ordered Al<sub>0.5</sub>In<sub>0.5</sub>Sb<sub>0.75</sub>As<sub>0.25</sub> in Cmm2
functional: PBE
transverse speed of sound in a polycrystal: 2.299 km/s
elastic Debye temperature: 240.6 K

ordered Zn<sub>0.75</sub>Cd<sub>0.25</sub>S<sub>0.75</sub>Se<sub>0.25</sub> in Amm2
functional: MACE-MPA-0 (machine-learned potential)
transverse speed of sound in a polycrystal: 2.361 km/s
elastic Debye temperature: 278.7 K

ordered Hf<sub>0.25</sub>Zr<sub>0.75</sub>N in Pm-3m
functional: PET-OMat-S (machine-learned potential)
transverse speed of sound in a polycrystal: 3.862 km/s
elastic Debye temperature: 558.8 K

ordered In<sub>0.6</sub>Ga<sub>0.4</sub>P in Imm2
functional: PET-MAD-S 1.6 (machine-learned potential)
transverse speed of sound in a polycrystal: 2.881 km/s
elastic Debye temperature: 333.7 K

ordered InP<sub>0.5</sub>Sb<sub>0.5</sub> in P3m1
functional: PBE
remark: doubtful: the k-mesh, or the interpolation on it, may be too coarse
transverse speed of sound in a polycrystal: 2.065 km/s
elastic Debye temperature: 217.7 K

AlIn3PAs3 in Amm2
functional: PBEsol
transverse speed of sound in a polycrystal: 2.483 km/s
elastic Debye temperature: 278.0 K

AlIn3As4 in P-43m
functional: PET-MAD-S 1.6 (machine-learned potential)
transverse speed of sound in a polycrystal: 2.336 km/s
elastic Debye temperature: 259.0 K

ordered Hf<sub>0.25</sub>Zr<sub>0.75</sub>SiC<sub>2</sub> in Cm
functional: PET-MAD-S 1.6 (machine-learned potential)
transverse speed of sound in a polycrystal: 3.103 km/s
elastic Debye temperature: 445.1 K

ordered Zn<sub>0.5</sub>Cd<sub>0.25</sub>Hg<sub>0.25</sub>Se in P-42m
functional: PET-OMAD-S+D3(BJ) (machine-learned potential)
transverse speed of sound in a polycrystal: 1.759 km/s
elastic Debye temperature: 203.1 K

ordered NaGaSi<sub>1.5</sub>Ge<sub>0.5</sub>O<sub>6</sub> in P1
functional: MACE-MPA-0 (machine-learned potential)
transverse speed of sound in a polycrystal: 3.854 km/s
elastic Debye temperature: 570.9 K

RuRh<sub>2</sub>Al<sub>3</sub> in P-3m1
functional: MACE-MPA-0 (machine-learned potential)
transverse speed of sound in a polycrystal: 4.024 km/s
elastic Debye temperature: 558.3 K

Na<sub>4</sub>Ta<sub>3</sub>SbO<sub>12</sub> in P-1
functional: SevenNet-0 (machine-learned potential)
transverse speed of sound in a polycrystal: 3.680 km/s
elastic Debye temperature: 527.8 K